ωB97M-V/SMD//B3LYP-D4 run on first transition state (TS1) along the pathway by which HBr breaks the Ga–Sb bond of Ga(OH)2(H2O)-SbH2 (a cluster representing GaSb) in water, 3 further explicit waters, etchant at 1 mol/L, its parts already together, a path on which the metal first binds the new group; at this point: Ga-Br forms finished: Ga-Sb WBO (bond to leaving group) = 1, IAO atomic charge at the Ga centre = 0.87 e, net atomic charge of the leaving Sb from IAO population analysis = 0.19 e, Wiberg index of the developing Ga···Br bond = 0.29
ωB97M-V/SMD//B3LYP-D4 run on the third transition state in the aqueous cleavage of the Ga-Sb bond of GaCl2(H2O)-SbH2 (a cluster model of GaSb) by H3PO4, 3 further explicit waters, etchant at 1 mol/L, a path on which the metal first binds the new group; at this point: Ga-O forms and Ga-Sb breaks finished: Ga-Sb WBO (bond to leaving group) = 0.72, IAO atomic charge at the Ga centre = 0.78 e, net atomic charge of the leaving Sb from IAO population analysis = 0.70 e, Wiberg index of the developing Ga···O bond = 0.09